Task: estimate the derived from a search for surface states (r2SCAN) result for MgAg2SiSe4 (Pc, no. 7).
Answer: share of the crystal's semilocal gap that the face keeps 88 %

Task: estimate the r2SCAN+U result for Ba7La16Cu4MgPt4O40 (P1).
Answer: shear modulus 49 GPa and Young's modulus 128 GPa

Q: What does the study of a defect (r2SCAN, against HSE06's band edges) give for Tc on the Ta site in NbTaLi2O6 (R3, no. 146)?
A: The defect's formation energy in mid-gap, under the growth that favours it is 0.42 eV.

Q: What does RPBE give for Sn2ZnHgSb4(121) (I-4, no. 82)?
A: The surface energy is 0.2 J/m².